Simulation summary

| crystal | space group | method | DOS within ~0.4 eV of EF [states/eV per atom] |
|---|---|---|---|
| LaRu4P12 | Im-3 | BLYP | 0.236 |